First-principles data

| compound | symmetry | case | method | remark | result | measured |
|---|---|---|---|---|---|---|
| GaB3N3P | P3m1 | (11-20) surface, 7.2 Å film | HSE06 hybrid DFT | - | calculated smallest direct gap 1.610 eV | - |
| Zr2In | C2/m | (001) facet, 20.7 Å thin film | SOGGA | - | E_vac − EF 3.67 eV | - |
| MgGeSbAs | I212121 | - | DFT (PBEsol) | doubtful: the gap is so narrow that the bands may be inverted | directional harmonic mean hole mass ⟨1/mh*⟩⁻¹ 0.073 m₀ | - |
| wurtzite MgTe | - | chlorine substitutional on tellurium, substituted fraction x = 1/18 | HSE06 hybrid DFT | doubtful: the k-mesh, or the interpolation on it, may be too coarse | calculated widest DOS gap near the Fermi level EF 2.524 eV; cell spin magnetic moment 1 Bohr magnetons; highest spin magnetic moment among all atomic sites 0.025 Bohr magnetons | undoped MgTe (β, wurtzite, P63mc): band gap = 3.49 eV (direct) |
| IrPt8 | I4/mmm | (110) surface, 17.6 Å film | OFR2 | doubtful: it includes the strain energy of another functional's geometry | surface energy σ 2.06 J/m2 | - |
| Hf5S6Se2Te2 | Cm | - | r2SCAN+D3(BJ) | - | unit cell dimension a 22.74 Å; lattice constant b 3.724 Å; length of lattice vector c 9.191 Å | - |
| Pb4SnSeTe4 | R-3m | (11-20) facet, 6.7 Å thin film | r2SCAN+rVV10 | - | E_vac − EF 4.25 eV | - |
| Sr4Ir4Ga2SiGe | I4mm | - | HSE06 hybrid DFT | doubtful: it includes the strain energy of another functional's geometry | formation energy referenced to the P4mm phases of Sr2Ir2GaGe and Sr2Ir2GaSi -0.938 meV/atom | - |
| IrNi7GeSi7 | Pm | Zn substituting for Ni (site 7 of 7), 1 in 14 | r2SCAN meta-GGA | - | substitution energy E_sub 1.84 eV | - |
| AuInSn | C2/m | - | r2SCAN+SOC | - | calculated bandgap energy 0.00 eV | - |
| LaV6Sn6 | P6/mmm | - | SevenNet-l3i5 (machine-learned potential) | - | incompressibility 122 GPa | - |
| Zr5In3 | Fmmm | (110) facet, 10.2 Å thin film | PET-OMAD-S (machine-learned potential) | - | surface energy σ 1.43 J/m2 | - |